Computed values

[PBE+U] Cs4 F12 Hg1 Mn3 [R3̄m, #166]: a = 6.484 Å, c-axis lattice parameter = 31.89 Å